DFT results

Ba2Pt4In3Bi in P-4m2 by r2SCAN => real part of the dielectric function at 633 nm -11, dielectric loss factor ε″ at 633 nm wavelength 12
NbRu6Ga5 in Cmmm by r2SCAN => real part of the dielectric function at 633 nm 11, dielectric loss factor ε″ at 633 nm wavelength 12
Ag2Au3Sn2 in P-1 by r2SCAN => real part of the dielectric function at 633 nm -11, dielectric loss factor ε″ at 633 nm wavelength 23
α-NbPd3 by r2SCAN => real part of the dielectric function at 633 nm 13, dielectric loss factor ε″ at 633 nm wavelength 30
Ni2AuZn4 in I4/mmm by r2SCAN => real part of the dielectric function at 633 nm -8.8, dielectric loss factor ε″ at 633 nm wavelength 15
Ca3Ag4Zn2 in C2/m by r2SCAN => real part of the dielectric function at 633 nm -12, dielectric loss factor ε″ at 633 nm wavelength 12
Mg3Pt in P63/mmc by r2SCAN => real part of the dielectric function at 633 nm -5.8, dielectric loss factor ε″ at 633 nm wavelength 11
La2ScPd4Si3 in P-4m2 by r2SCAN => real part of the dielectric function at 633 nm -0.43, dielectric loss factor ε″ at 633 nm wavelength 12
La4Au3Ga in Pmm2 by r2SCAN => real part of the dielectric function at 633 nm -6.9, dielectric loss factor ε″ at 633 nm wavelength 16
Li2AuGe in F-43m by r2SCAN => real part of the dielectric function at 633 nm -6.7, dielectric loss factor ε″ at 633 nm wavelength 2.5
ScIr5Ga4 in P4/mmm by r2SCAN => real part of the dielectric function at 633 nm 3.2, dielectric loss factor ε″ at 633 nm wavelength 13
Y6AuIn5 in Cmmm by r2SCAN => real part of the dielectric function at 633 nm -2.3, dielectric loss factor ε″ at 633 nm wavelength 24
NiTeF2 in R-3m by r2SCAN+U+rVV10 => real part of the dielectric function at 633 nm -4.7, dielectric loss factor ε″ at 633 nm wavelength 0.69
Y2PdPt4Al3 in P-4m2 by r2SCAN => real part of the dielectric function at 633 nm -4.8, dielectric loss factor ε″ at 633 nm wavelength 16
MgSn4 in P21/c by r2SCAN => real part of the dielectric function at 633 nm -7.3, dielectric loss factor ε″ at 633 nm wavelength 27
Ca3Mg7Au4 in C2/m by r2SCAN => real part of the dielectric function at 633 nm -17, dielectric loss factor ε″ at 633 nm wavelength 11
Ba2Ag3Ge in Pmm2 by r2SCAN => real part of the dielectric function at 633 nm -3.5, dielectric loss factor ε″ at 633 nm wavelength 14
Y8GeSe3S4 in R-3m by r2SCAN => real part of the dielectric function at 633 nm -1.4, dielectric loss factor ε″ at 633 nm wavelength 3.7
Ca3LaB24 in Cmmm by r2SCAN => real part of the dielectric function at 633 nm 7.7, dielectric loss factor ε″ at 633 nm wavelength 0.52
La3Au2As4 in C2/m by r2SCAN+rVV10 => real part of the dielectric function at 633 nm 10, dielectric loss factor ε″ at 633 nm wavelength 16
CaPdPt in Imma by r2SCAN => real part of the dielectric function at 633 nm -9.4, dielectric loss factor ε″ at 633 nm wavelength 15
PdSe in P42/mmc by r2SCAN => real part of the dielectric function at 633 nm 7.7, dielectric loss factor ε″ at 633 nm wavelength 22
Mg2Pd2Si3 in C2/m by r2SCAN => real part of the dielectric function at 633 nm -0.03, dielectric loss factor ε″ at 633 nm wavelength 19
CaCu4Al6 in P-6m2 by r2SCAN => real part of the dielectric function at 633 nm -9.6, dielectric loss factor ε″ at 633 nm wavelength 29